## tetragonal Ga2Mg9Sr [I41/amd]
r²SCAN results
mean Bader basin volume (Sr): 23.7 Å³
mean Bader basin volume (Mg): 14.2 Å³
mean Bader basin volume (Ga): 56.4 Å³

## KNiGa2(PO4)3·2H2O [C2/c]
r2SCAN+U results
mean Bader basin volume (K): 22.2 Å³
mean Bader basin volume (Ni): 9.2 Å³
mean Bader basin volume (Ga): 7.7 Å³
mean Bader basin volume (H): 1.9 Å³
mean Bader basin volume (P): 2.8 Å³
mean Bader basin volume (O): 15.7 Å³

## Sr3ZnON2 [P4/mmm]
r²SCAN results
mean Bader basin volume (Sr): 18.0 Å³
mean Bader basin volume (Zn): 19.7 Å³
mean Bader basin volume (O): 18.0 Å³
mean Bader basin volume (N): 18.6 Å³

## monoclinic Bi14O36Se5 [C2]
r²SCAN results
mean Bader basin volume (Bi): 18.8 Å³
mean Bader basin volume (Se): 7.8 Å³
mean Bader basin volume (O): 14.3 Å³

## trigonal AgAsF6 [P-31c]
r²SCAN results
mean Bader basin volume (Ag): 20.4 Å³
mean Bader basin volume (As): 5.1 Å³
mean Bader basin volume (F): 14.3 Å³

## CsKMo3O10 [P-1]
r²SCAN results
mean Bader basin volume (Cs): 36.1 Å³
mean Bader basin volume (K): 20.5 Å³
mean Bader basin volume (Mo): 9.5 Å³
mean Bader basin volume (O): 16.7 Å³

## CaAu2Al2 [I4/mmm]
r²SCAN results
mean Bader basin volume (Ca): 14.3 Å³
mean Bader basin volume (Au): 34.7 Å³
mean Bader basin volume (Al): 8.8 Å³

## PdPt2Zn8 [Immm]
r²SCAN results
mean Bader basin volume (Pd): 17.8 Å³
mean Bader basin volume (Pt): 20.8 Å³
mean Bader basin volume (Zn): 12.6 Å³

## V2(HPO4)3(PO4) [P1]
r2SCAN+U results
mean Bader basin volume (V): 6.5 Å³
mean Bader basin volume (H): 1.2 Å³
mean Bader basin volume (P): 2.8 Å³
mean Bader basin volume (O): 14.8 Å³

## cubic InHg2Eu [Fm-3m]
r²SCAN results
mean Bader basin volume (Eu): 19.8 Å³
mean Bader basin volume (Hg): 28.2 Å³
mean Bader basin volume (In): 24.9 Å³

## monoclinic AgSrBa [C2/m]
r²SCAN results
mean Bader basin volume (Ba): 40.3 Å³
mean Bader basin volume (Sr): 40.7 Å³
mean Bader basin volume (Ag): 48.9 Å³

## Ru2Bi2O7 pyrochlore
r²SCAN results
mean Bader basin volume (Bi): 16.6 Å³
mean Bader basin volume (Ru): 11.1 Å³
mean Bader basin volume (O): 11.8 Å³